Simulation summary

formula; space group; case; method; remark; WF [eV]
Ba₄Ca₂Sr₃(010); C2/m, #12; 13.3 Å film; optB88-vdW; -; 2.69
ScZr₈; -; (10-10) thin film, about 7 Å thick ({11-20} on the underlying hexagonal axes), with Ti for the outermost Zr; mBEEF; doubtful; 3.89
Bi₂CaSn₂(10-11); R-3m, #166; 11.6 Å film; LDA; -; 4.45
BiScZr; -; (001) thin film, about 8 Å thick (on the ordered crystal's own axes), with Hf for the outermost Sc; HSE06; -; 3.44
NbSe₄Zr; -; atomically thin sheet; r²SCAN; -; 5.14
MnRbSe₂(100); I-4m2, #119; 7.9 Å film; LDA; -; 4.32
Al₃Pt₂Rh(110); P4/mmm, #123; 8.2 Å film; HSE06; -; 4.98
CaGaRh₂Si(100); I4mm, #107; 4.1 Å film; HSE06; -; 4.05
Br₂Zn; -; neutral point defect V_Br in a sheet, 36-atom cell; PBEsol; doubtful; 3.54
Au₁₃Cu₂(100); P-1, #2; 9.9 Å film; r²SCAN; -; 5.02
Pd₄Te(101); P-42₁c, #114; 7.9 Å film; HSE06; -; 4.51
Al₂CuLaNi(100); P4/nmm, #129; 10.6 Å film; rMS-RPBEl; -; 3.57
Au₂Cu(001); I4/mmm, #139; 16.5 Å film; r2SCAN+SOC; -; 5.00
Co₅NiRh(11-20); R3m, #160; 5.0 Å film; PBEsol; -; 4.52
Pd2CuIn4; R-3m; (10-11) surface, 10.9 Å film; HSE06; -; 3.89
CuMg₃Y₂(10-10); P6₃/mmc, #194; 10.2 Å film; PBEsol; -; 3.37
Pt₈V(110); I4/mmm, #139; 5.9 Å film; r²SCAN; -; 5.50
Fe₃Ni₇(110); C2/m, #12; 13.4 Å film; PBEsol; -; 4.76
FeOPdTe(101); P4/nmm, #129; 10.5 Å film; BEEF-vdW; doubtful: the cells may differ in a second way, such as a distortion that only some of them made, so their differences needn't come from the stated change; 4.93
FeAuSb4; P2/m; (110) surface, 12.5 Å film; PBEsol; -; 4.63
CaMg₂Y₃(110); P4/mmm, #123; 7.9 Å film; SG4; -; 3.20
Sc3RhNi2Sn3; -; (10-10) film, about 13 Å thick (on the ordered crystal's own axes), with Ti for the outermost Sc; PBEsol; -; 4.26
GeHfMo(100); Pnma, #62; 7.0 Å film; PBEsol; -; 3.35
Al₃Cu₂Sr₄(010); C2/m, #12; 8.0 Å film; LDA; -; 2.02